Relaxed structures from a DFT study of these cases:
- bis(hexafluoroacetylacetonato)copper adsorbed on methylated amorphous SiO2 (a model of SiOCH), with 2.8 Si-CH3 and 1.4 OH per nm²
- the reaction O-H* + Cu(hfac)2 → O-Cu(hfac)* + Hhfac (Cu(hfac)2 = bis(hexafluoroacetylacetonato)copper) on methylated amorphous SiO2 (a model of SiOCH), with 2.8 Si-CH3 and 1.4 OH per nm²

They can include metastable forms and reference structures, such as a clean host or a free molecule. Learned potentials proposed many of the starting structures, and made any amorphous part.

A slab (C18CuF12H42O116Si58, net moment 1 μB), relaxed in r2SCAN+rVV10 with the first 68 atoms held:
247
Lattice="16.9037 0 0 -0.0083 17.1644 0 0 0 35" pbc="T T F"
H 10.616 1.342 6
H 2.16 9.924 6
H 2.668 0.668 6.221
H 15.612 7.37 6.189
H 7.798 8.538 6.236
H 11.116 9.25 6.221
H 7.156 15.952 6.189
H 16.246 17.12 6.236
O 8.445 7.943 6.618
O 16.893 16.526 6.618
O 2.127 1.013 6.933
O 10.575 9.595 6.933
O 16.772 5.327 7.092
O 8.316 13.909 7.092
H 2.018 3.974 7.212
H 10.465 12.556 7.212
Si 10.798 1.414 7.449
Si 15.903 6.655 7.436
Si 2.342 9.997 7.449
Si 7.447 15.237 7.436
O 12.301 2.023 7.744
Si 9.534 8.569 7.654
O 3.845 10.606 7.744
Si 1.078 17.151 7.654
H 5.013 0.811 7.884
H 13.46 9.394 7.884
Si 1.007 4.649 8.027
Si 9.455 13.231 8.027
O 9.667 2.399 8.086
O 14.518 6.223 8.148
O 2.218 8.501 8.092
O 1.211 10.981 8.086
O 6.062 14.805 8.148
O 10.665 17.083 8.092
O 10.306 7.273 8.21
O 1.85 15.855 8.21
O 16.693 7.598 8.481
O 8.237 16.18 8.481
O 14.925 2.126 8.704
O 6.469 10.708 8.704
O 0.374 0.865 8.784
O 1.732 5.892 8.81
O 8.822 9.447 8.784
O 10.179 14.474 8.81
O 10.386 4.781 8.875
O 1.93 13.363 8.875
Si 13.327 1.973 9
O 0.263 3.551 8.951
Si 1.32 7.47 8.968
Si 4.871 10.555 9
O 8.71 12.133 8.951
Si 9.767 16.052 8.968
Si 16.445 2.143 9.301
Si 9.608 3.452 9.312
Si 10.824 6.255 9.346
Si 7.989 10.725 9.301
Si 1.152 12.034 9.312
Si 2.368 14.837 9.346
O 13.062 0.506 9.647
O 4.606 9.089 9.647
O 8.096 3.811 9.835
O 16.543 12.393 9.835
O 12.956 3.131 10.101
O 4.5 11.713 10.101
O 10.35 2.717 10.562
O 1.894 11.3 10.562
O 10.039 6.651 10.685
O 1.583 15.233 10.685
Si 5.177 0.866 9.33
Si 13.626 9.455 9.331
O 6.315 1.985 9.465
O 14.765 10.571 9.469
O 12.415 6.209 9.662
Si 14.004 6.524 9.67
O 3.96 14.795 9.662
Si 5.55 15.103 9.671
O 14.186 8.089 9.991
O 5.734 16.669 9.992
O 3.827 1.245 10.148
O 12.278 9.839 10.149
O 1.274 7.918 10.515
O 9.722 16.5 10.515
Si 7.004 2.896 10.575
Si 15.45 11.482 10.583
O 14.907 5.768 10.81
O 6.456 14.352 10.808
O 16.47 1.99 10.903
O 8.012 10.57 10.904
Si 13.207 0.1 11.213
Si 4.755 8.685 11.215
O 5.827 3.761 11.284
O 14.274 12.344 11.295
O 2.099 2.516 11.55
O 6.177 8.007 11.49
O 14.627 16.597 11.476
O 7.911 1.992 11.584
O 16.36 10.575 11.586
O 10.541 11.094 11.554
Si 3.274 1.399 11.665
Si 13.145 2.996 11.715
O 3.546 7.754 11.719
Si 11.724 9.987 11.668
Si 4.69 11.582 11.715
O 11.994 16.332 11.719
Si 9.471 2.354 11.917
Si 0.551 2.757 11.934
O 0.136 4.351 11.881
Si 1.979 8.101 11.95
Si 1.015 10.946 11.92
Si 8.994 11.337 11.941
O 8.585 12.933 11.877
Si 15.483 4.874 12.038
Si 7.032 13.459 12.039
Si 10.425 16.672 11.953
O 13.107 1.442 12.098
O 14.619 3.521 12.061
Si 10.065 7.371 12.125
O 4.657 10.027 12.098
O 6.164 12.109 12.057
Si 1.608 15.944 12.129
O 11.211 8.529 12.194
O 2.746 17.117 12.212
O 8.652 8.092 12.325
O 0.192 16.664 12.324
O 10.171 1.025 12.516
O 1.717 9.615 12.517
O 4.45 1.999 12.64
O 12.894 10.586 12.648
Si 5.18 3.459 12.745
O 12.145 3.736 12.75
O 3.683 12.323 12.738
Si 7.13 7.882 12.786
Si 13.621 12.049 12.76
Si 15.571 16.451 12.775
O 9.38 3.656 12.873
O 0.921 12.25 12.867
O 1.399 7.081 13.034
O 9.846 15.651 13.034
O 4.129 4.538 13.347
O 10.189 6.212 13.257
O 6.898 6.354 13.271
O 1.733 14.797 13.266
O 15.311 14.937 13.266
O 0.388 2.171 13.417
O 8.828 10.761 13.426
O 12.567 13.127 13.361
O 15.367 5.475 13.54
O 6.919 14.065 13.538
O 6.477 3.647 13.731
H 0.786 4.766 13.726
O 14.913 12.234 13.747
H 9.234 13.328 13.744
O 15.315 0.451 13.894
Si 9.689 4.83 13.944
O 6.851 9.035 13.905
Si 1.218 13.415 13.959
Si 6.841 5.131 14.327
Si 15.281 13.722 14.344
Si 12.201 3.635 14.415
Si 3.739 12.238 14.406
Si 16.185 1.706 14.504
Si 7.728 10.293 14.521
H 11.433 1.356 14.634
O 1.041 5.061 14.611
Si 1.632 6.586 14.57
H 2.983 9.961 14.648
O 9.478 13.637 14.627
Si 10.067 15.162 14.576
H 13.187 1.382 14.745
F 12.738 7.606 14.74
O 15.34 3.034 14.833
H 4.738 9.985 14.761
O 6.86 11.621 14.815
Si 14.965 4.625 14.912
O 8.364 5.045 14.899
Si 4.09 5.077 14.921
O 3.224 6.447 14.926
O 2.355 12.888 14.948
O 4.878 13.248 14.927
Si 6.498 13.215 14.908
O 16.801 13.648 14.883
Si 12.537 13.669 14.939
O 11.657 15.035 14.943
C 12.283 1.911 15.035
O 10.822 4.317 14.951
O 13.345 4.63 14.956
C 3.835 10.52 15.038
F 11.199 9.083 15.12
O 5.644 5.467 15.36
O 14.085 14.066 15.374
H 8.258 16.568 15.438
H 16.757 8.014 15.467
H 9.851 0.131 15.708
H 2.547 3.35 15.742
C 0.88 7.777 15.747
C 12.02 8.218 15.696
H 1.457 8.704 15.727
C 9.287 16.356 15.731
H 11 11.933 15.775
O 16.901 1.243 15.879
O 8.476 9.822 15.863
H 0.165 0.311 16.025
H 12.21 1.918 16.124
H 4.238 2.953 16.108
C 3.504 3.762 16.062
H 3.758 10.547 16.127
H 12.697 11.55 16.117
C 11.957 12.353 16.081
H 8.277 8.954 16.231
O 10.016 7.118 16.348
C 15.546 5.368 16.483
H 15.339 6.438 16.525
C 11.262 7.17 16.534
F 12.885 8.901 16.469
C 7.05 13.95 16.492
H 6.848 15.02 16.527
H 16.607 5.207 16.648
H 8.102 13.775 16.698
H 0.89 7.409 16.773
H 9.29 15.998 16.761
H 3.383 4.152 17.075
H 11.855 12.746 17.095
Cu 8.86 5.869 17.22
O 7.447 7.22 17.162
F 4.258 8.031 17.229
F 5.972 9.359 17.197
H 14.998 4.881 17.291
H 6.456 13.48 17.278
C 12.032 6.375 17.374
H 13.089 6.571 17.459
C 6.358 7.085 17.785
C 5.432 8.314 17.814
O 7.694 4.523 17.904
O 10.293 4.885 18.026
C 11.484 5.285 18.041
F 12.892 3.393 18.083
F 5.922 2.489 18.207
C 6.566 4.752 18.411
C 5.874 5.957 18.44
C 12.429 4.391 18.861
H 4.913 6.008 18.927
C 5.943 3.511 19.069
F 5.172 8.666 19.087
F 13.491 5.072 19.317
F 4.687 3.729 19.485
F 11.805 3.848 19.901
F 6.671 3.145 20.131

A slab (C18CuF12H42O116Si58, net moment 1 μB), relaxed in r2SCAN+rVV10 with the first 68 atoms held:
247
Lattice="16.9037 0 0 -0.0083 17.1644 0 0 0 35" pbc="T T F"
H 10.616 1.342 6
H 2.16 9.924 6
H 2.668 0.668 6.221
H 15.612 7.37 6.189
H 7.798 8.538 6.236
H 11.116 9.25 6.221
H 7.156 15.952 6.189
H 16.246 17.12 6.236
O 8.445 7.943 6.618
O 16.893 16.526 6.618
O 2.127 1.013 6.933
O 10.575 9.595 6.933
O 16.772 5.327 7.092
O 8.316 13.909 7.092
H 2.018 3.974 7.212
H 10.465 12.556 7.212
Si 10.798 1.414 7.449
Si 15.903 6.655 7.436
Si 2.342 9.997 7.449
Si 7.447 15.237 7.436
O 12.301 2.023 7.744
Si 9.534 8.569 7.654
O 3.845 10.606 7.744
Si 1.078 17.151 7.654
H 5.013 0.811 7.884
H 13.46 9.394 7.884
Si 1.007 4.649 8.027
Si 9.455 13.231 8.027
O 9.667 2.399 8.086
O 14.518 6.223 8.148
O 2.218 8.501 8.092
O 1.211 10.981 8.086
O 6.062 14.805 8.148
O 10.665 17.083 8.092
O 10.306 7.273 8.21
O 1.85 15.855 8.21
O 16.693 7.598 8.481
O 8.237 16.18 8.481
O 14.925 2.126 8.704
O 6.469 10.708 8.704
O 0.374 0.865 8.784
O 1.732 5.892 8.81
O 8.822 9.447 8.784
O 10.179 14.474 8.81
O 10.386 4.781 8.875
O 1.93 13.363 8.875
Si 13.327 1.973 9
O 0.263 3.551 8.951
Si 1.32 7.47 8.968
Si 4.871 10.555 9
O 8.71 12.133 8.951
Si 9.767 16.052 8.968
Si 16.445 2.143 9.301
Si 9.608 3.452 9.312
Si 10.824 6.255 9.346
Si 7.989 10.725 9.301
Si 1.152 12.034 9.312
Si 2.368 14.837 9.346
O 13.062 0.506 9.647
O 4.606 9.089 9.647
O 8.096 3.811 9.835
O 16.543 12.393 9.835
O 12.956 3.131 10.101
O 4.5 11.713 10.101
O 10.35 2.717 10.562
O 1.894 11.3 10.562
O 10.039 6.651 10.685
O 1.583 15.233 10.685
Si 5.176 0.867 9.331
Si 13.627 9.454 9.331
O 6.312 1.988 9.467
O 14.767 10.57 9.468
O 12.415 6.21 9.662
Si 14.004 6.524 9.671
O 3.96 14.795 9.662
Si 5.551 15.103 9.673
O 14.187 8.088 9.991
O 5.734 16.67 9.991
O 3.826 1.245 10.149
O 12.281 9.84 10.148
O 1.273 7.918 10.515
O 9.722 16.502 10.514
Si 7.003 2.899 10.576
Si 15.451 11.482 10.582
O 14.905 5.769 10.813
O 6.45 14.354 10.818
O 16.466 1.991 10.903
O 8.009 10.571 10.903
Si 13.206 0.1 11.213
Si 4.754 8.683 11.214
O 5.828 3.765 11.287
O 14.275 12.346 11.292
O 6.175 8.004 11.489
O 10.539 11.099 11.54
O 14.627 16.597 11.471
O 7.91 1.993 11.584
O 2.094 2.515 11.551
O 16.36 10.576 11.587
Si 3.272 1.401 11.666
Si 13.144 2.997 11.714
O 3.545 7.753 11.719
Si 11.722 9.993 11.664
Si 4.69 11.58 11.715
O 11.992 16.334 11.721
Si 9.47 2.357 11.917
Si 0.547 2.757 11.935
O 0.134 4.352 11.882
Si 1.977 8.101 11.95
Si 1.016 10.947 11.92
Si 8.994 11.339 11.934
O 8.584 12.934 11.874
Si 15.482 4.875 12.041
Si 7.03 13.456 12.046
Si 10.423 16.674 11.952
O 13.107 1.442 12.097
O 14.617 3.522 12.064
Si 10.066 7.373 12.125
O 4.658 10.024 12.098
O 6.163 12.105 12.06
Si 1.609 15.946 12.129
O 11.21 8.534 12.191
O 2.748 17.117 12.213
O 8.652 8.093 12.317
O 0.195 16.672 12.319
O 10.169 1.028 12.516
O 1.716 9.614 12.517
O 4.445 2.005 12.641
O 12.885 10.599 12.646
Si 5.176 3.464 12.747
O 12.141 3.739 12.745
O 3.684 12.319 12.74
Si 7.133 7.875 12.781
Si 13.619 12.059 12.755
Si 15.574 16.452 12.767
O 9.375 3.662 12.871
O 0.922 12.25 12.868
O 1.397 7.079 13.033
O 9.838 15.655 13.032
O 4.127 4.549 13.345
O 10.185 6.215 13.26
O 6.905 6.345 13.261
O 12.571 13.15 13.346
O 1.732 14.799 13.266
O 15.326 14.934 13.251
O 0.38 2.175 13.419
O 8.835 10.759 13.417
O 15.368 5.474 13.545
O 6.924 14.045 13.553
O 6.47 3.647 13.738
H 0.787 4.759 13.725
O 14.907 12.239 13.748
H 9.242 13.324 13.744
O 15.311 0.448 13.889
Si 9.684 4.833 13.946
O 6.859 9.023 13.908
Si 1.22 13.416 13.958
Si 6.839 5.132 14.328
Si 15.285 13.728 14.337
Si 12.196 3.636 14.41
Si 3.737 12.225 14.408
Si 16.176 1.704 14.503
Si 7.75 10.272 14.518
H 11.436 1.356 14.593
O 1.042 5.055 14.61
Si 1.623 6.584 14.569
H 2.969 9.946 14.642
O 9.489 13.635 14.625
Si 10.063 15.165 14.574
H 13.186 1.384 14.738
O 15.326 3.03 14.834
H 4.726 9.97 14.758
O 6.878 11.593 14.833
O 10.816 4.314 14.95
O 13.336 4.641 14.947
Si 14.957 4.622 14.915
O 8.36 5.045 14.904
Si 4.087 5.086 14.919
O 3.216 6.455 14.933
O 2.359 12.891 14.947
O 4.888 13.215 14.939
Si 6.508 13.186 14.92
O 16.803 13.649 14.883
Si 12.541 13.692 14.924
O 11.656 15.053 14.935
C 12.276 1.908 15.017
F 11.361 8.772 15.04
C 3.821 10.504 15.034
O 5.64 5.481 15.356
H 16.723 7.985 15.447
O 14.088 14.092 15.36
H 8.238 16.545 15.443
H 9.821 0.135 15.7
H 2.555 3.346 15.728
C 0.846 7.764 15.741
H 1.409 8.7 15.736
H 11.04 11.912 15.738
C 9.272 16.351 15.73
O 8.538 9.784 15.832
O 16.89 1.236 15.877
H 0.146 0.302 16.017
F 13.207 8.202 16.015
H 12.181 1.899 16.104
H 4.245 2.965 16.111
C 3.505 3.767 16.056
H 3.743 10.529 16.123
H 12.744 11.585 16.102
C 11.978 12.363 16.058
C 11.889 8.387 16.197
H 8.345 8.919 16.211
C 15.529 5.353 16.495
O 9.96 7.082 16.517
C 7.062 13.905 16.512
H 15.307 6.419 16.551
H 6.831 14.968 16.582
H 16.591 5.201 16.662
C 11.201 7.13 16.748
H 8.12 13.751 16.7
H 0.843 7.387 16.764
H 9.288 15.996 16.761
H 3.369 4.156 17.068
F 11.737 9.382 17.087
H 11.849 12.745 17.073
O 7.413 7.167 17.195
F 5.987 9.331 17.151
H 14.983 4.847 17.294
Cu 8.785 5.784 17.268
H 6.492 13.393 17.293
F 4.219 8.102 17.405
C 11.965 6.242 17.49
H 13.019 6.428 17.614
C 6.319 7.068 17.812
O 7.574 4.466 17.927
C 5.456 8.342 17.864
F 12.895 3.276 17.971
O 10.206 4.717 18
C 11.399 5.104 18.058
F 5.785 2.468 18.273
C 6.454 4.73 18.435
C 5.794 5.954 18.46
C 12.337 4.155 18.827
H 4.835 6.034 18.947
C 5.801 3.512 19.107
F 5.342 8.762 19.137
F 13.338 4.825 19.42
F 4.54 3.756 19.494
F 11.684 3.469 19.757
F 6.504 3.166 20.194

A slab (C8H40O112Si58), relaxed in r2SCAN+rVV10 with the first 68 atoms held:
218
Lattice="16.9037 0 0 -0.0083 17.1644 0 0 0 35" pbc="T T F"
H 10.616 1.342 6
H 2.16 9.924 6
H 2.668 0.668 6.221
H 15.612 7.37 6.189
H 7.798 8.538 6.236
H 11.116 9.25 6.221
H 7.156 15.952 6.189
H 16.246 17.12 6.236
O 8.445 7.943 6.618
O 16.893 16.526 6.618
O 2.127 1.013 6.933
O 10.575 9.595 6.933
O 16.772 5.327 7.092
O 8.316 13.909 7.092
H 2.018 3.974 7.212
H 10.465 12.556 7.212
Si 10.798 1.414 7.449
Si 15.903 6.655 7.436
Si 2.342 9.997 7.449
Si 7.447 15.237 7.436
O 12.301 2.023 7.744
Si 9.534 8.569 7.654
O 3.845 10.606 7.744
Si 1.078 17.151 7.654
H 5.013 0.811 7.884
H 13.46 9.394 7.884
Si 1.007 4.649 8.027
Si 9.455 13.231 8.027
O 9.667 2.399 8.086
O 14.518 6.223 8.148
O 2.218 8.501 8.092
O 1.211 10.981 8.086
O 6.062 14.805 8.148
O 10.665 17.083 8.092
O 10.306 7.273 8.21
O 1.85 15.855 8.21
O 16.693 7.598 8.481
O 8.237 16.18 8.481
O 14.925 2.126 8.704
O 6.469 10.708 8.704
O 0.374 0.865 8.784
O 1.732 5.892 8.81
O 8.822 9.447 8.784
O 10.179 14.474 8.81
O 10.386 4.781 8.875
O 1.93 13.363 8.875
Si 13.327 1.973 9
O 0.263 3.551 8.951
Si 1.32 7.47 8.968
Si 4.871 10.555 9
O 8.71 12.133 8.951
Si 9.767 16.052 8.968
Si 16.445 2.143 9.301
Si 9.608 3.452 9.312
Si 10.824 6.255 9.346
Si 7.989 10.725 9.301
Si 1.152 12.034 9.312
Si 2.368 14.837 9.346
O 13.062 0.506 9.647
O 4.606 9.089 9.647
O 8.096 3.811 9.835
O 16.543 12.393 9.835
O 12.956 3.131 10.101
O 4.5 11.713 10.101
O 10.35 2.717 10.562
O 1.894 11.3 10.562
O 10.039 6.651 10.685
O 1.583 15.233 10.685
Si 5.177 0.869 9.332
Si 13.624 9.451 9.332
O 6.309 1.992 9.471
O 14.756 10.574 9.471
O 12.416 6.213 9.662
Si 14.006 6.524 9.67
O 3.96 14.795 9.662
Si 5.55 15.106 9.67
O 14.191 8.088 9.99
O 5.735 16.67 9.99
O 3.826 1.241 10.151
O 12.273 9.823 10.151
O 1.277 7.916 10.516
O 9.724 16.498 10.516
Si 7.003 2.901 10.582
Si 15.45 11.483 10.582
O 14.909 5.77 10.809
O 6.452 14.351 10.81
O 16.466 1.989 10.903
O 8.011 10.571 10.903
Si 13.212 0.099 11.212
Si 4.756 8.681 11.211
O 5.828 3.766 11.294
O 14.276 12.348 11.294
O 2.094 2.512 11.549
O 6.184 8.012 11.472
O 10.542 11.096 11.548
O 14.632 16.593 11.473
O 7.912 1.99 11.583
O 16.36 10.572 11.583
Si 3.274 1.401 11.668
Si 13.145 2.996 11.715
O 3.55 7.751 11.72
Si 11.721 9.984 11.668
Si 4.689 11.578 11.715
O 11.997 16.334 11.72
Si 9.472 2.359 11.919
Si 0.548 2.757 11.933
O 0.135 4.352 11.877
Si 1.016 10.941 11.919
Si 8.996 11.34 11.932
O 8.583 12.934 11.875
Si 15.485 4.878 12.039
Si 1.981 8.094 11.952
Si 7.029 13.459 12.039
Si 10.429 16.677 11.952
O 13.118 1.44 12.097
O 14.616 3.528 12.064
Si 10.068 7.359 12.131
O 4.661 10.022 12.097
O 6.161 12.108 12.064
Si 1.612 15.941 12.132
O 11.202 8.535 12.218
O 2.748 17.116 12.217
O 8.651 8.077 12.334
O 0.195 16.659 12.334
O 10.173 1.028 12.517
O 1.717 9.61 12.517
O 4.444 2.008 12.644
O 12.892 10.59 12.644
O 12.136 3.727 12.743
O 3.681 12.309 12.743
Si 5.175 3.47 12.757
Si 7.122 7.872 12.776
Si 13.622 12.052 12.757
Si 15.571 16.454 12.776
O 9.375 3.663 12.866
O 0.92 12.244 12.867
O 1.407 7.07 13.034
O 9.854 15.652 13.035
O 10.199 6.208 13.265
O 6.856 6.361 13.274
O 1.742 14.789 13.265
O 15.306 14.942 13.274
O 0.382 2.177 13.419
O 4.12 4.548 13.36
O 8.83 10.76 13.418
O 12.568 13.13 13.361
O 15.376 5.485 13.538
O 6.921 14.064 13.54
O 6.466 3.654 13.746
H 0.782 4.751 13.738
O 14.913 12.235 13.746
H 9.23 13.334 13.738
O 15.311 0.458 13.89
O 6.855 9.042 13.888
Si 9.677 4.828 13.957
Si 1.222 13.409 13.957
Si 6.835 5.141 14.345
Si 15.283 13.722 14.345
Si 12.197 3.645 14.41
Si 3.741 12.226 14.41
Si 16.173 1.718 14.503
Si 7.72 10.299 14.503
O 1.028 5.054 14.622
Si 1.621 6.578 14.575
O 9.477 13.637 14.622
Si 10.07 15.16 14.575
H 11.445 1.37 14.713
H 13.202 1.39 14.723
H 2.987 9.952 14.71
H 4.744 9.97 14.721
O 15.327 3.046 14.831
O 6.873 11.625 14.835
O 10.81 4.292 14.949
Si 14.953 4.64 14.909
O 13.334 4.662 14.925
Si 4.092 5.083 14.94
O 8.356 5.069 14.88
O 2.355 12.874 14.949
O 4.879 13.241 14.926
Si 6.499 13.219 14.91
O 16.805 13.648 14.881
Si 12.54 13.665 14.94
O 3.209 6.446 14.953
O 11.657 15.029 14.953
C 12.318 1.93 15.052
C 3.86 10.51 15.05
O 5.639 5.476 15.38
H 16.71 7.976 15.434
O 14.087 14.058 15.38
H 8.256 16.557 15.437
H 9.845 0.131 15.701
C 0.837 7.772 15.728
H 1.387 8.714 15.698
C 9.286 16.353 15.73
H 2.535 3.37 15.779
H 10.983 11.953 15.781
O 16.877 1.254 15.884
O 8.426 9.832 15.882
H 0.194 0.33 16.002
H 8.671 8.912 15.986
H 12.306 1.957 16.144
H 4.23 2.935 16.076
C 3.51 3.758 16.072
H 3.847 10.536 16.143
H 12.678 11.519 16.077
C 11.958 12.341 16.074
C 15.499 5.372 16.497
H 15.276 6.438 16.545
C 7.044 13.955 16.497
H 6.821 15.021 16.542
H 16.556 5.216 16.695
H 8.1 13.799 16.697
H 0.844 7.417 16.759
H 9.294 15.998 16.761
H 3.44 4.133 17.096
H 11.888 12.717 17.097
H 14.92 4.879 17.282
H 6.464 13.465 17.283

A slab (C13CuF6H40O114Si58, net moment 1 μB), relaxed in r2SCAN+rVV10 with the first 68 atoms held:
232
Lattice="16.9037 0 0 -0.0083 17.1644 0 0 0 35" pbc="T T F"
H 10.616 1.342 6
H 2.16 9.924 6
H 2.668 0.668 6.221
H 15.612 7.37 6.189
H 7.798 8.538 6.236
H 11.116 9.25 6.221
H 7.156 15.953 6.189
H 16.245 17.12 6.236
O 8.445 7.943 6.618
O 16.893 16.526 6.618
O 2.127 1.013 6.933
O 10.575 9.595 6.933
O 16.772 5.327 7.092
O 8.316 13.909 7.092
H 2.018 3.974 7.212
H 10.465 12.556 7.212
Si 10.798 1.415 7.449
Si 15.903 6.655 7.436
Si 2.342 9.997 7.449
Si 7.447 15.237 7.436
O 12.301 2.023 7.743
Si 9.534 8.569 7.654
O 3.845 10.605 7.743
Si 1.078 17.151 7.654
H 5.013 0.811 7.884
H 13.461 9.393 7.884
Si 1.007 4.649 8.027
Si 9.455 13.231 8.027
O 9.667 2.399 8.086
O 14.518 6.223 8.147
O 2.218 8.501 8.092
O 1.211 10.981 8.086
O 6.062 14.805 8.147
O 10.665 17.083 8.092
O 10.306 7.273 8.21
O 1.85 15.855 8.21
O 16.693 7.598 8.481
O 8.237 16.18 8.481
O 14.925 2.126 8.704
O 6.469 10.708 8.704
O 0.375 0.865 8.784
O 1.732 5.891 8.81
O 8.822 9.447 8.784
O 10.179 14.474 8.81
O 10.386 4.781 8.875
O 1.93 13.363 8.875
Si 13.327 1.973 9.001
O 0.263 3.551 8.951
Si 1.32 7.47 8.968
Si 4.871 10.555 9.001
O 8.71 12.133 8.951
Si 9.767 16.052 8.968
Si 16.445 2.143 9.301
Si 9.608 3.451 9.312
Si 10.825 6.255 9.346
Si 7.989 10.725 9.301
Si 1.152 12.034 9.312
Si 2.369 14.837 9.346
O 13.062 0.506 9.647
O 4.605 9.089 9.647
O 8.096 3.811 9.835
O 16.543 12.393 9.835
O 12.956 3.131 10.101
O 4.5 11.713 10.101
O 10.351 2.717 10.562
O 1.894 11.3 10.562
O 10.039 6.651 10.685
O 1.583 15.233 10.685
Si 5.179 0.867 9.332
Si 13.618 9.453 9.332
O 6.314 1.987 9.475
O 14.74 10.585 9.483
O 12.417 6.212 9.665
Si 14.008 6.526 9.671
O 3.96 14.795 9.663
Si 5.551 15.104 9.671
O 14.191 8.091 9.99
O 5.737 16.669 9.99
O 12.257 9.811 10.142
O 3.829 1.239 10.154
O 1.275 7.915 10.516
O 9.722 16.508 10.512
Si 7.003 2.902 10.584
Si 15.448 11.489 10.589
O 14.915 5.775 10.813
O 6.459 14.356 10.807
O 16.47 1.982 10.902
O 8.01 10.57 10.904
Si 13.209 0.098 11.212
Si 4.758 8.678 11.209
O 5.826 3.766 11.293
O 14.283 12.357 11.314
O 6.18 7.992 11.461
O 14.626 16.584 11.469
O 7.914 2.002 11.594
O 2.1 2.509 11.553
O 16.36 10.572 11.582
O 10.539 11.091 11.553
Si 3.279 1.397 11.672
Si 13.153 2.995 11.714
O 3.549 7.751 11.719
Si 11.717 9.981 11.663
Si 4.691 11.576 11.715
O 11.992 16.335 11.72
Si 9.476 2.361 11.921
Si 0.553 2.746 11.932
O 0.146 4.343 11.873
Si 1.016 10.942 11.918
Si 8.992 11.337 11.94
O 8.586 12.933 11.875
Si 10.424 16.68 11.949
O 14.628 3.523 12.048
Si 15.496 4.872 12.033
Si 1.982 8.097 11.952
Si 7.033 13.461 12.038
O 13.119 1.441 12.098
Si 10.062 7.368 12.128
O 4.667 10.019 12.093
O 6.16 12.115 12.056
Si 1.613 15.937 12.133
O 11.206 8.532 12.221
O 2.747 17.114 12.22
O 8.647 8.085 12.332
O 0.191 16.647 12.329
O 10.177 1.031 12.519
O 1.717 9.611 12.518
O 4.451 2.004 12.646
O 12.899 10.579 12.625
O 3.68 12.303 12.745
Si 5.18 3.469 12.759
O 12.159 3.74 12.751
Si 7.115 7.883 12.772
Si 13.624 12.039 12.772
Si 15.568 16.428 12.768
O 9.404 3.663 12.876
O 0.915 12.247 12.864
O 1.409 7.073 13.036
O 9.832 15.658 13.023
O 10.197 6.226 13.275
O 6.87 6.369 13.284
O 1.744 14.787 13.267
O 15.303 14.913 13.254
O 0.381 2.155 13.413
O 4.125 4.542 13.367
O 8.826 10.765 13.427
O 12.561 13.098 13.392
O 15.395 5.459 13.542
O 6.925 14.068 13.538
O 6.475 3.658 13.741
H 0.808 4.752 13.708
O 6.822 9.066 13.85
O 14.913 12.218 13.764
H 9.254 13.32 13.762
O 15.309 0.421 13.892
Si 9.684 4.837 13.957
Si 1.219 13.407 13.958
Si 6.842 5.144 14.346
Si 15.282 13.711 14.346
Si 12.213 3.657 14.415
Si 3.741 12.23 14.413
Si 16.172 1.683 14.492
Si 7.703 10.298 14.508
O 1.051 5.04 14.598
Si 1.632 6.569 14.571
O 9.51 13.645 14.635
Si 10.078 15.177 14.562
H 11.42 1.396 14.701
H 13.177 1.39 14.744
F 14.116 7.875 14.7
H 4.73 9.965 14.7
O 15.302 2.999 14.8
H 2.972 9.971 14.759
O 6.826 11.623 14.799
Si 14.982 4.599 14.902
O 13.361 4.661 14.942
Si 4.1 5.081 14.945
O 8.365 5.06 14.882
Si 6.485 13.218 14.901
O 4.865 13.267 14.92
O 16.803 13.648 14.883
Si 12.532 13.693 14.949
O 11.678 15.076 14.9
O 10.837 4.34 14.954
O 3.219 6.444 14.953
O 2.349 12.868 14.95
C 12.295 1.942 15.058
C 3.867 10.518 15.061
O 5.647 5.472 15.384
H 16.718 7.955 15.437
F 13.632 9.882 15.355
O 14.087 14.064 15.378
H 8.261 16.557 15.443
H 9.846 0.14 15.706
C 0.841 7.745 15.736
C 13.644 8.607 15.718
H 1.392 8.688 15.723
H 11.133 11.814 15.706
C 9.294 16.358 15.729
H 2.549 3.362 15.78
O 11.297 8.865 15.779
O 16.875 1.244 15.881
O 8.384 9.793 15.861
H 0.228 0.33 16.004
H 12.262 1.969 16.15
H 4.244 2.943 16.098
C 3.517 3.759 16.081
C 12.246 8.11 16.127
Cu 9.511 8.489 16.239
H 3.897 10.55 16.153
C 11.883 12.463 16.158
C 15.595 5.239 16.509
H 12.695 11.851 16.55
C 7.053 13.933 16.49
H 6.846 15.001 16.548
H 15.522 6.32 16.603
H 16.628 4.944 16.683
F 14.502 8.479 16.749
H 8.11 13.76 16.675
C 12.18 6.902 16.811
H 0.841 7.377 16.763
H 9.308 15.993 16.756
H 13.089 6.355 17.004
H 11.413 12.977 17
H 3.433 4.141 17.101
O 9.817 6.872 17.073
C 10.966 6.366 17.22
H 14.976 4.782 17.285
H 6.476 13.442 17.278
F 9.891 4.327 17.785
F 12.058 4.32 17.78
C 10.968 5.06 18.029
F 10.978 5.369 19.339
